Calculated properties

| Compound | Space group | System | Functional | Result |
|---|---|---|---|---|
| NiLiNa<sub>2</sub>H<sub>6</sub> | Fm-3m | at 3 GPa | r2SCAN+rVV10 | D(E) averaged from about 0.2 eV below to about 0.2 eV above E<sub>F</sub> 0.245 states/eV per atom |
| Ti<sub>5</sub>N<sub>4</sub> | I4/m | on the lattice of Hf5N4 | r2SCAN | D(E) averaged from about 0.2 eV below to about 0.2 eV above E<sub>F</sub> 0.504 states/eV per atom |
| CoPd<sub>2</sub>Hf | P4/mmm | - | SCAN+rVV10 | D(E) averaged from about 0.2 eV below to about 0.2 eV above E<sub>F</sub> 0.356 states/eV per atom; average band velocity magnitude at E<sub>F</sub> 3.259 10⁵ m/s; DOS spin polarization near E<sub>F</sub> -87.05 %; highest spin moment of any atom 1.227 Bohr magnetons |
| W<sub>2</sub>NbS<sub>5</sub>Te | Cm | -1% biaxial strain in the (010) plane | vdW-DF | D(E) averaged from about 0.2 eV below to about 0.2 eV above E<sub>F</sub> 0.365 states/eV per atom |
| BiInAu<sub>2</sub>Ni | P3m1 | - | HSE06 | D(E) averaged from about 0.2 eV below to about 0.2 eV above E<sub>F</sub> 0.381 states/eV per atom |
| Sn<sub>2</sub>Ir | Fm-3m | +1.5% biaxial strain in the (110) plane, other dimensions held | PBEsol | D(E) averaged from about 0.2 eV below to about 0.2 eV above E<sub>F</sub> 0.456 states/eV per atom; average band velocity magnitude at E<sub>F</sub> 7.279 10⁵ m/s; strain energy E<sub>s</sub> 7.081 meV/atom; average of the two in-plane principal stresses (tension taken as positive) 3.902 GPa |
| Zn<sub>5</sub>Au | P-62m | - | MS1 | D(E) averaged from about 0.2 eV below to about 0.2 eV above E<sub>F</sub> 0.159 states/eV per atom |
| Al<sub>6</sub>Ir<sub>2</sub>Nb | Fmmm | - | PBEsol | D(E) averaged from about 0.2 eV below to about 0.2 eV above E<sub>F</sub> 0.585 states/eV per atom |